Computed values

r2SCAN predicts that β-Al<sub>3</sub>Dy (space group R-3m) has a volume per atom of 19.1 Å³ per atom.